First-principles data

At the transition-state theory on rev-vdW-DF2//r2SCAN+rVV10 level, the etch step (*Si)2SiF2 → the surface without it + SiF2(g) (SiF2 leaving; once the site has reacted with 1 F2) on mono-F-terminated Si(100)-(2×1) (one F bonded to each dimer atom) (surface unit cell of 1.18 nm²) (remark: r2SCAN+rVV10 missed its lab check on barriers; the products lie above the transition state; the saddle may be that of another motion) shows a log10 of the rate constant of crossing the barrier in s⁻¹ (25 °C) of -24.2, a log10 of the rate constant of crossing the barrier in s⁻¹ (250 °C) of -7.2 and a log10 of the rate constant of crossing the barrier in s⁻¹ (600 °C) of 1.9.